When Mg2AuAg in I-4m2 is calculated with r²SCAN, the product of resistivity and electron mean free path in the ab plane is 12.58 10⁻¹⁶ Ω m², the ρ × λ parallel to the c axis is 19.42 10⁻¹⁶ Ω m² and the relative total energy (Fm3̄m phase taken as zero) is 53.86 meV atom⁻¹. When orthorhombic Pb₃ZnSSe₃ in Amm2 is calculated with PBEsol (remark: doubtful: the gap is so narrow that the bands may be inverted), the harmonic mean of the directional hole effective masses is 0.198 m_e. We ran LDA on La2AgSi3 in P-6m2 (remark: doubtful: it includes the strain energy of another functional's geometry) and found that its formation enthalpy is -0.64 eV/atom. When monoclinic GaCl₂I in C2/m (under 6 GPa pressure) is calculated with LDA, the computed energy gap is 2.74 eV.